{"compound": "ZrNbB4", "space_group": "Immm", "method": "DFT-r2SCAN", "permittivity at 633 nm (ε1)": -5.7, "permittivity at 633 nm (ε2)": 15}
{"compound": "LiScPdIn", "space_group": "F-43m", "method": "DFT-r2SCAN", "permittivity at 633 nm (ε1)": 3.4, "permittivity at 633 nm (ε2)": 20}
{"compound": "YCuSi2", "space_group": "P2_1/m", "method": "DFT-r2SCAN", "permittivity at 633 nm (ε1)": 0.23, "permittivity at 633 nm (ε2)": 25}
{"compound": "Hf4C2SbAs", "space_group": "P-6m2", "method": "DFT-r2SCAN", "permittivity at 633 nm (ε1)": -2.1, "permittivity at 633 nm (ε2)": 17}
{"compound": "Ca5AuZn2", "space_group": "I4/mcm", "method": "DFT-r2SCAN", "permittivity at 633 nm (ε1)": -10, "permittivity at 633 nm (ε2)": 9.6}
{"compound": "Hf5NiSn3", "space_group": "P6_3/mcm", "method": "DFT-r2SCAN", "permittivity at 633 nm (ε1)": 4.9, "permittivity at 633 nm (ε2)": 15}
{"compound": "La2Rh3IrSn4", "space_group": "P-4m2", "method": "DFT-r2SCAN", "permittivity at 633 nm (ε1)": 0.94, "permittivity at 633 nm (ε2)": 15}
{"compound": "Ca2YAgAu2In3", "space_group": "Amm2", "method": "DFT-r2SCAN", "permittivity at 633 nm (ε1)": -9.8, "permittivity at 633 nm (ε2)": 19}
{"compound": "La3Te4", "space_group": "I-43d", "method": "r2SCAN+rVV10", "permittivity at 633 nm (ε1)": 11, "permittivity at 633 nm (ε2)": 2.0}
{"compound": "YPt", "space_group": "Cmcm", "method": "DFT-r2SCAN", "permittivity at 633 nm (ε1)": 3.9, "permittivity at 633 nm (ε2)": 11}
{"compound": "Y3Pt5Cu2", "space_group": "P4/mbm", "method": "DFT-r2SCAN", "permittivity at 633 nm (ε1)": -7.6, "permittivity at 633 nm (ε2)": 18}
{"compound": "Mg2Pd2Zn15", "space_group": "R-3m", "method": "DFT-r2SCAN", "permittivity at 633 nm (ε1)": -23, "permittivity at 633 nm (ε2)": 28}
{"compound": "Ti2RuPt5", "space_group": "Pbam", "method": "DFT-r2SCAN", "permittivity at 633 nm (ε1)": 16, "permittivity at 633 nm (ε2)": 39}
{"compound": "Ca5Y3S8", "space_group": "R-3m", "method": "DFT-r2SCAN", "permittivity at 633 nm (ε1)": 0.16, "permittivity at 633 nm (ε2)": 0.85}
{"compound": "Y2IrGe", "space_group": "P2_1/m", "method": "DFT-r2SCAN", "permittivity at 633 nm (ε1)": -0.79, "permittivity at 633 nm (ε2)": 15}
{"compound": "Sr4Pd3Ge", "space_group": "Pmm2", "method": "DFT-r2SCAN", "permittivity at 633 nm (ε1)": 1.7, "permittivity at 633 nm (ε2)": 12}
{"compound": "Mg8RuZn2", "space_group": "C2/m", "method": "DFT-r2SCAN", "permittivity at 633 nm (ε1)": -14, "permittivity at 633 nm (ε2)": 25}
{"compound": "YZr3", "space_group": "P6_3/mmc", "method": "DFT-r2SCAN", "permittivity at 633 nm (ε1)": -4.8, "permittivity at 633 nm (ε2)": 27}
{"compound": "SrCa2Cu2", "space_group": "Cmc2_1", "method": "r2SCAN+rVV10", "permittivity at 633 nm (ε1)": -9.9, "permittivity at 633 nm (ε2)": 7.0}
{"compound": "SrMg3In9", "space_group": "C2/m", "method": "DFT-r2SCAN", "permittivity at 633 nm (ε1)": -26, "permittivity at 633 nm (ε2)": 26}
{"compound": "SrAl7", "space_group": "Fm-3m", "method": "DFT-r2SCAN", "permittivity at 633 nm (ε1)": -35, "permittivity at 633 nm (ε2)": 34}
{"compound": "MgCuGa", "space_group": "Imma", "method": "DFT-r2SCAN", "permittivity at 633 nm (ε1)": -22, "permittivity at 633 nm (ε2)": 25}
{"compound": "MgAu2In", "space_group": "P2/m", "method": "DFT-r2SCAN", "permittivity at 633 nm (ε1)": -31, "permittivity at 633 nm (ε2)": 23}
{"compound": "Ti4AlSi7", "space_group": "I-4m2", "method": "DFT-r2SCAN", "permittivity at 633 nm (ε1)": 12, "permittivity at 633 nm (ε2)": 28}
{"compound": "LaGa2Al6", "space_group": "P4/mmm", "method": "DFT-r2SCAN", "permittivity at 633 nm (ε1)": -23, "permittivity at 633 nm (ε2)": 41}
{"compound": "Ag5Te4", "space_group": "I4/m", "method": "DFT-r2SCAN", "permittivity at 633 nm (ε1)": 3.8, "permittivity at 633 nm (ε2)": 8.5}
{"compound": "BiCrSe2", "space_group": "R-3m", "method": "r2SCAN+rVV10", "permittivity at 633 nm (ε1)": 8.1, "permittivity at 633 nm (ε2)": 15}
{"compound": "AgPtTe4", "space_group": "P2/m", "method": "r2SCAN+rVV10", "permittivity at 633 nm (ε1)": -10, "permittivity at 633 nm (ε2)": 27}
{"compound": "Au3InGaSn", "space_group": "P2_1/m", "method": "DFT-r2SCAN", "permittivity at 633 nm (ε1)": -28, "permittivity at 633 nm (ε2)": 23}
{"compound": "Ti2PdCu", "space_group": "P4/mmm", "method": "DFT-r2SCAN", "permittivity at 633 nm (ε1)": -4.0, "permittivity at 633 nm (ε2)": 13}
{"compound": "YZrPd4Al2", "space_group": "P-6m2", "method": "DFT-r2SCAN", "permittivity at 633 nm (ε1)": -0.13, "permittivity at 633 nm (ε2)": 9.4}
{"compound": "ordered Ba0.5Sr0.5AgBi", "space_group": "P-3m1", "method": "r2SCAN+rVV10", "permittivity at 633 nm (ε1)": 20, "permittivity at 633 nm (ε2)": 22}